DFT results

low-density amorphous InGaZnO<sub>4</sub> (5.53 g/cm³), In atom (bonded to 4 O and 1 H; to 4 O without the defect; 1.98 Å from the defect) at interstitial H (charge -1; as H on metal; nearest metals Zn at 1.6 Å, In at 2.0 Å, Zn at 3.2 Å, Zn at 3.3 Å and In at 3.7 Å) by DFT-r2SCAN (remark: not checked against measurements; a learned potential made the glass; usually not the lowest form at this charge; without the cell's charged background, about 0.2 eV higher per unit of positive charge; with the core hole its sign may differ) -> initial-state indium 1s core-electron binding energy minus its mean value in the film without defects -0.11 eV, initial-state indium 1s core-electron binding energy minus that of the same atom without the defect -0.31 eV
a free-standing (110) film of 8 cation layers cut from tetragonal (P42/nmc) HfO2, indexed on a 3.6 × 3.6 × 5.2 Å cell, bare by HSE06 on r2SCAN+rVV10 geometries (remark: not checked against measurements) -> energy of the parent bulk crystal relative to the bulk monoclinic (P21/c) phase 154.7 meV per cation
silicon-I, antimony–carbon complex (Sb<sub>Si</sub>–C<sub>i</sub>), charge 0, spin 1/2, about Cs symmetry, nucleus: C with 3 Si at 1.77 to 1.80 Å, part of the defect, 1.77 Å from the atom with the most spin by PBEsol on HSE06 geometries (remark: rough, as it's sensitive to the k-mesh) -> A<sub>iso</sub>(¹³C) 0.36 MHz, ¹³C anisotropic hyperfine parameter b (A∥ = a + 2b) 0.95 MHz
a free-standing (110) film of 13 cation layers cut from anatase (I41/amd) TiO2, bare by r2SCAN+rVV10 (remark: not checked against measurements) -> average Bader charge per cation in cation layer 7 from each surface, both sides averaged 2.36 e